First-principles data

We ran DFT-PBEsol on SrAu5Zn [I-4m2, tetragonal] and found that its softest optical mode frequency at q = 0 (negative if unstable) is 29.39 1/cm.
When ScTa4Fe5 [P4/mmm] is calculated with DFT-PBEsol, the softest optical mode frequency at q = 0 (negative if unstable) is 47.22 1/cm.
We ran DFT-PBEsol on Ti2Cr [I4/mmm] and found that its softest optical mode frequency at q = 0 (negative if unstable) is 153.7 1/cm.
When MoRuAl [I4mm, tetragonal] is calculated with PET-OMat-S (machine-learned potential), the softest optical mode frequency at q = 0 (negative if unstable) is 235.3 1/cm.
When Ti2Mo2Rh [I4/mmm, tetragonal] is calculated with PET-OMat-S (machine-learned potential), the softest optical mode frequency at q = 0 (negative if unstable) is 119.1 1/cm.
We ran DFT-PBEsol on PdAg2F5 [C2/c] and found that its softest optical mode frequency at q = 0 (negative if unstable) is -42.17 1/cm.
We ran MACE-MPA-0 (machine-learned potential) on HfNb2TiO8 [Imm2, orthorhombic] and found that its softest optical mode frequency at q = 0 (negative if unstable) is 68.73 1/cm.
When ScHfZnIn [P4mm, tetragonal] is calculated with MACE-MPA-0 (machine-learned potential), the softest optical mode frequency at q = 0 (negative if unstable) is 91.99 1/cm.
When Hg4ZnSe2Te3 [Imm2, orthorhombic] is calculated with PET-MAD-S 1.6 (machine-learned potential), the softest optical mode frequency at q = 0 (negative if unstable) is 16.59 1/cm.
When Cs2TiBr5I [I4mm] is calculated with PET-MAD-S 1.6 (machine-learned potential), the softest optical mode frequency at q = 0 (negative if unstable) is 24.97 1/cm.
When AuSnInSe3 [Cmcm] is calculated with DFT-PBEsol, the softest optical mode frequency at q = 0 (negative if unstable) is 18.87 1/cm.
We ran EAM (force field) on Ta4W5 [P-3m1, trigonal] and found that its softest optical mode frequency at q = 0 (negative if unstable) is 88.62 1/cm.
When Sr2ScO3Cl [P4/nmm, tetragonal] is calculated with MACE-MPA-0 (machine-learned potential), the softest optical mode frequency at q = 0 (negative if unstable) is 21.69 1/cm.
When Bi2S2Te [R3m, rhombohedral] is calculated with PET-OMAD-S+D3(BJ) (machine-learned potential), the softest optical mode frequency at q = 0 (negative if unstable) is 41.10 1/cm.
We ran DFT-PBEsol on Sr2PtZn [P21/m, monoclinic] and found that its softest optical mode frequency at q = 0 (negative if unstable) is 45.56 1/cm.
We ran PET-MAD-S 1.6 (machine-learned potential) on SrMg2Rh [R3m, rhombohedral] and found that its softest optical mode frequency at q = 0 (negative if unstable) is 79.74 1/cm.
We ran PET-MAD-S 1.6+D3(BJ) (machine-learned potential) on MgBi2F12 [P-1, triclinic] and found that its softest optical mode frequency at q = 0 (negative if unstable) is 64.97 1/cm.
We ran MACE-MPA-0 (machine-learned potential) on CaTi2Ir2 [I4/mmm, tetragonal] and found that its softest optical mode frequency at q = 0 (negative if unstable) is 91.37 1/cm.
When Fe3Co3Ni [R3m] is calculated with SevenNet-l3i5 (machine-learned potential), the softest optical mode frequency at q = 0 (negative if unstable) is 64.41 1/cm.
When BaSn2Te3 [P-1] is calculated with DFT-PBEsol, the softest optical mode frequency at q = 0 (negative if unstable) is -32.82 1/cm.
When ScCoH3 [Cmcm, orthorhombic] is calculated with DFT-r2SCAN, the softest optical mode frequency at q = 0 (negative if unstable) is 177.9 1/cm.
We ran DFT (LDA) on CsRbO [R3m, rhombohedral] (remark: doubtful: it relaxed to a cell whose proportions differ from the given one's by over 8%) and found that its softest optical mode frequency at q = 0 (negative if unstable) is 72.89 1/cm.
When SrTl2O2 [R-3m, rhombohedral] is calculated with rVV10, the softest optical mode frequency at q = 0 (negative if unstable) is 34.98 1/cm.
When NiAu2In [I4/mmm, tetragonal] is calculated with SevenNet-l3i5 (machine-learned potential), the softest optical mode frequency at q = 0 (negative if unstable) is 48.52 1/cm.
We ran DFT-PBEsol on Y2Rh3Si [P63/mmc, hexagonal] and found that its softest optical mode frequency at q = 0 (negative if unstable) is 72.20 1/cm.
When MoTlOCl4 [C2, monoclinic] is calculated with rVV10, the softest optical mode frequency at q = 0 (negative if unstable) is 32.55 1/cm.
We ran MACE-MPA-0 (machine-learned potential) on TlCrVI6 [P312] and found that its softest optical mode frequency at q = 0 (negative if unstable) is 23.66 1/cm.
We ran DFT-PBEsol on Na6AsBi [P-6m2, hexagonal] and found that its softest optical mode frequency at q = 0 (negative if unstable) is 44.92 1/cm.
When Zn2Ge3O8 [C2/m, monoclinic] is calculated with DFT-PBEsol, the softest optical mode frequency at q = 0 (negative if unstable) is 126.0 1/cm.
When MgInSnBi [P4mm] is calculated with DFT-PBEsol, the softest optical mode frequency at q = 0 (negative if unstable) is 27.09 1/cm.
When GdScO3 [P21/m] is calculated with DFT-PBEsol, the softest optical mode frequency at q = 0 (negative if unstable) is 107.1 1/cm.
When BaPt2InSn [P21/m, monoclinic] is calculated with SevenNet-0 (machine-learned potential), the softest optical mode frequency at q = 0 (negative if unstable) is 31.26 1/cm.